hexagonal Nb5Si3: calculated and measured properties

Density
- calculated, r²SCAN+rVV10: 7.05 g/cm³
- calculated, DFT-LDA: 7.259 g/cm³
- calculated, DFT (PBE): 6.975 g/cm³
- calculated, DFT (PBEsol): 7.154 g/cm³
- calculated, derived from the RPA on the volume (on r²SCAN's orbitals): 7.04 g/cm³
- calculated, r2SCAN meta-GGA: 7.02 g/cm³
- measured: 7.05 g/cm³ (hexagonal, stabilized by carbon, nitrogen and boron)

Lattice constant a
- calculated, DFT (PBE): 7.565 Å
- calculated, r2SCAN meta-GGA: 7.552 Å
- calculated, DFT-LDA: 7.47 Å
- calculated, DFT (PBEsol): 7.507 Å
- measured: 7.54 Å (D8_8)
- measured: 7.505 Å (Mn5Si3 type, Nowotny phase)

Lattice constant c
- calculated, DFT-LDA: 5.196 Å
- calculated, DFT (PBEsol): 5.221 Å
- calculated, r2SCAN meta-GGA: 5.246 Å
- calculated, DFT (PBE): 5.273 Å
- measured: 5.24 Å (D8_8)
- measured: 5.238 Å (D8_8)
- measured: 5.248 Å (γ, Mn5Si3 type (D88))